SOGGA gives a neutral Cd vacancy in CdNiC2O6 in R-3 (40-atom cell) a net spin moment of the cell of 5.999 μB and a largest spin moment on one atom of 1.517 μB.
HLE16 gives a neutral P vacancy (site 5 of 5) in GaAl5P5As in P3m1 (48-atom cell) (remark: doubtful) a net spin moment of the cell of 1.002 μB.
N12 gives the neutral Bi vacancy (6-fold site) in Bi₄Sc₂Ba₃ in C2/m, no. 12 (27-atom cell) a net spin moment of the cell of 1.012 μB and a largest spin moment on one atom of 0.124 μB.
DFT-PBEsol gives Ir replacing Ge in thortveitite-type Sc₂Ge₂O₇ (1 in 6) a net spin moment of the cell of 1 μB and a largest spin moment on one atom of 0.426 μB.